DFT results

Q: What does DFT (PBEsol) give for rhombohedral LaY6SbO12 in R-3 (remark: doubtful: the cell and its end members may not have kept one structure)?
A: The Y3SbO6–Y3LaO6 mixing energy (R-3 endmembers as reference) is 7.929 meV per atom.